We ran MN15-L on YHfNO2 (I212121, #24) and found that its electron effective mass is 0.57 mₑ.
We ran DFT (LDA) on MnPtNi2N (P4/mmm, #123) (spins parallel) and found that its net spin moment is 0.65 μB/atom.
When CrN (I4/mmm) is calculated with optB86b-vdW, the net spin moment is 0.00 μB/atom.
We ran HSEsol on C2N2 (Pbca, #61) (-1% biaxial strain in the (001) plane) and found that its calculated band-gap energy is 6.24 eV.
We ran PET-MAD-S 1.6 (machine-learned potential) on BaMg2Si2O7 (C2/c) (+3% biaxial strain in the (001) plane) and found that its E(ε) − E(0) is 5.796 meV/atom and its half-trace of the in-plane stress tensor (compression negative) is 2.005 GPa.
We ran r²SCAN+SOC on Co3Ga (Fm-3m, #225) and found that its calculated band-gap energy is 0.00 eV.
When Ni2CoAl3 (Cmmm) (on the lattice of Ru2CoAl3) is calculated with BEEF-vdW, the mean density of states in a window of roughly ±0.2 eV centred on EF is 0.561 states/eV per atom, the spin polarization ratio near the Fermi energy is -13.10 % and the highest spin magnetic moment among all atomic sites is 0.621 μB.
We ran HSE06+BSE on IF5 (Cmc21, #36) (+3% biaxial strain in the (001) plane) and found that its EB of the lowest-lying direct exciton is 3.011 eV, its optical gap (lowest bright exciton) is 3.592 eV and its index of refraction at 589 nm (excitons included) is 1.591.
We ran r²SCAN+D3(BJ) on AgH4C2N3Se2 (P21/c) (on the lattice of AgH4C2N3S2) and found that its electron effective mass is 1.45 mₑ.
We ran hybrid DFT (HSE06) on Au4Sn (I4/m, #87) and found that its volume per atom is 18.6 Å³/atom.
When BaAg2SnSe2Te2 (Fmm2) is calculated with hybrid DFT (HSE06), the crystallographic density Dx is 5.829 g/cc, the mean NN distance is 2.766 Å, the lattice parameter a is 10.41 Å, the lattice parameter b is 10.96 Å, the cell length c is 8.831 Å and the average nearest-neighbor distance at the 4-coordinate Sn site is 2.634 Å.
We ran hybrid DFT (HSE06) on LiBi4Nb3O14 (C2/c) and found that its shortest Nb–neighbor distance in the first coordination shell is 1.854 Å and its maximum distance from Nb to its first-shell neighbors is 2.210 Å.